First-principles data

The etch step (*O)SiF(CH3)2 + HF(g) + H2O(g) → *OH + H2O(g) + SiF2(CH3)2(g) (HF breaking the last Si-O back bond, with H2O as the proton's relay) on low-cristobalite SiO2(101) carrying 4.9 single silanol (≡Si–OH) sites per nm² (lateral cell size: 1.63 nm²) was studied in HSE06-D3(BJ)//r²SCAN+rVV10, where its theoretical energy gap E_g of the thin slab with its surface states prior to the reaction equals 7.29 eV, its highest occupied level of the slab relative to the vacuum level before reaction equals -8.41 eV, its lowest unoccupied orbital energy of the initial slab on the absolute vacuum scale equals -1.11 eV, its theoretical thin-slab band gap including surface states after the reaction step and removal of any gaseous product equals 7.76 eV, its vacuum-referenced energy of the slab's highest occupied state after reaction and desorption of any volatile product equals -9.21 eV and its slab LUMO energy vs. vacuum after reaction, with any gas-phase product removed equals -1.45 eV.

The reaction N-H* + N-ZnEt* → (N)2Zn* + C2H6 (later ligand exchange; following N-H* + ZnEt2 → N-ZnEt* + C2H6; the grafted Zn is bonded to one N and one NH2 of the surface) on β-Si3N4(0001) surface with 6.0 NH2/nm² and 6.0 NH/nm² (computational cell spanning 1.50 nm^2) was studied in HSE06-D3(BJ)//r²SCAN+rVV10, where its theoretical initial band gap E_g of the thin slab with its surface states equals 4.22 eV, its highest occupied level of the slab relative to the vacuum level before the reaction equals -5.04 eV, its position of the initial slab's lowest empty electronic state relative to E_vac equals -0.83 eV and its theoretical band gap E_g of the thin slab with surface states at the transition-state geometry equals 3.90 eV.

The reaction O-H* + ZnEt2 → O-ZnEt* + C2H6 (first ligand exchange) on hydroxylated monoclinic ZrO2 (001) with a bridging OH density of 7.5 nm⁻² (computational cell spanning 1.07 nm^2) was studied in HSE06-D3(BJ)//r²SCAN+rVV10, where its theoretical initial band gap E_g of the thin slab with its surface states equals 5.52 eV, its highest occupied level of the slab relative to the vacuum level before the reaction equals -7.86 eV, its position of the initial slab's lowest empty electronic state relative to E_vac equals -2.34 eV, its theoretical band gap E_g of the thin slab with surface states at the transition-state geometry equals 3.86 eV, its theoretical thin-slab band gap including surface states after the reaction and removal of any gaseous product equals 4.03 eV and its E_HOMO − E_vac of the slab after the reaction step with any gaseous product removed equals -6.49 eV.

Within HSE06-D3(BJ)//r²SCAN+rVV10, the reaction NH2* + H2S → SH* + NH3 (surface group's replacement) on amorphous Si2N2O with 1.7 NH2, 3.4 OH and 3.4 NH per nm² (1.18 nm² cell) (remark: one patch of a glass that a learned potential made) is found to have a theoretical initial band gap E_g of the thin slab with its surface states of 5.20 eV, a highest occupied level of the slab relative to the vacuum level before the reaction of -6.25 eV, a position of the initial slab's lowest empty electronic state relative to E_vac of -1.06 eV and a theoretical band gap E_g of the thin slab with surface states at the transition-state geometry of 4.53 eV.

The etch step *Al + *NH2 + HBr(g) → *Al-Br + NH3(g) (HBr turning NH2 into NH3; once the site has reacted with 1 HBr) on (10-10) face of AlN with one F adsorbed on each topmost Al site and one H on each topmost N site (lateral cell size: 0.93 nm²) was studied in HSE06-D3(BJ)//r²SCAN+rVV10 (remark: the reference surface relaxed to a lower form), where its theoretical energy gap E_g of the thin slab with its surface states prior to the reaction equals 5.52 eV, its highest occupied level of the slab relative to the vacuum level before reaction equals -8.85 eV and its lowest unoccupied orbital energy of the initial slab on the absolute vacuum scale equals -3.32 eV.

The etch step (*Ge)SiBr3 → *GeBr + SiBr2(g) (SiBr2 leaving) on Ge(111) surface with each topmost Ge atom bonded to one H atom (lateral cell size: 1.25 nm²) was studied in r²SCAN+rVV10 (remark: its k-points omit Γ, so the gap may be too wide), where its theoretical energy gap E_g of the thin slab with its surface states prior to the reaction equals 1.49 eV and its theoretical thin-slab band gap including surface states after the reaction step and removal of any gaseous product equals 1.49 eV.

The etch step HCl(g) → Cl (on 1 Ga) + H (on 1 As) (HCl splitting its H-Cl bond, starting over Ga and As) on unpassivated GaAs(110) surface (lateral cell size: 1.35 nm²) was studied in HSE06-D3(BJ)//r²SCAN+rVV10 (remark: for a side route, as the step probably has no barrier; its k-points omit Γ, so the gap may be too wide), where its theoretical energy gap E_g of the thin slab with its surface states at the transition state equals 2.04 eV.

Within HSE06-D3(BJ)//r²SCAN+rVV10, the reaction TiCl4 → TiCl3* + Cl* (dissociative adsorption) on bare Cu2O(111) (computational cell spanning 1.24 nm^2) is found to have a theoretical initial band gap E_g of the thin slab with its surface states of 2.05 eV, a highest occupied level of the slab relative to the vacuum level before the reaction of -5.84 eV and a position of the initial slab's lowest empty electronic state relative to E_vac of -3.79 eV.

Within HSE06-D3(BJ)//r²SCAN+rVV10, the reaction Si-H* + SiH(NMe2)3 → Si-SiH(NMe2)2* + HNMe2 (ligand exchange on a hydrogen-ended surface) on Si(111), with one H on each top Si atom (1.15 nm² cell) (remark: its k-points omit Γ, so the gap may be too wide) is found to have a theoretical initial band gap E_g of the thin slab with its surface states of 1.85 eV, a highest occupied level of the slab relative to the vacuum level before the reaction of -5.28 eV, a position of the initial slab's lowest empty electronic state relative to E_vac of -3.43 eV, a theoretical thin-slab band gap including surface states after the reaction and removal of any gaseous product of 1.85 eV, an E_HOMO − E_vac of the slab after the reaction step with any gaseous product removed of -4.77 eV and an energy of the slab's lowest unoccupied state relative to the vacuum level after reaction and removal of any gas-phase product of -2.92 eV.

The etch step XeF2(g) → F (held as an anion, near the surface but with no covalent bond to it) + F (on 3 Mo) + Xe (near the surface, with no covalent bond to it) (XeF2 breaking its Xe-F bond) on ML MoS2 with 1/16 of its upper-layer S sites vacant (lateral cell size: 1.40 nm²) was studied in HSE06-D3(BJ)//r²SCAN+rVV10 (remark: its electronic state is in doubt; its k-points omit Γ, so the gap may be too wide), where its theoretical gap between the highest occupied and lowest unoccupied levels of the thin slab with adsorbed products, including surface states equals 0.37 eV.